Computed values

* Mg6SO3Se2 (No. 1), +1% (100) biaxial strain: DFT (r2SCAN) static k value 8.2
* lithium calcium silver iodide LiCa2AgI6 (No. 146): DFT (PBEsol) static k value 9.9
* BaAl2O4 (barium aluminate) (No. 5): DFT (PBEsol) static k value 16.4
* RbCu3SSe (P3m1): DFT (PBEsol) static k value 7.8
* cubic calcium hexafluorozirconate (No. 225), +2.4% (001) biaxial strain: DFT (PBEsol) static k value 6.3
* rubidium calcium zinc fluoride Rb2CaZnF6 (No. 225): DFT (r2SCAN) static k value 7.8
* KBr2 (R-3m): r²SCAN+D3(BJ)-ATM static k value 11.9
* K2TlPO4 (Imm2): r²SCAN+D3(BJ)-ATM static k value 16.6